The etch step (*Si)2(*SiI)SiI + I2(g) → (*Si)(*SiI)SiI2 + *SiI (I2 breaking the Si-Si back bond) on silicon (100) surface in the 2×1 reconstruction with one iodine atom at each end of every dimer (1.18 nm² surface cell) was studied in HSE06-D3(BJ)//r2SCAN+rVV10 with a ωB97M-V cluster correction (remark: not checked against measurements; includes the strain of a crowded layer), where its pre-reaction adsorption energy (negative = favorable) equals -0.32 eV.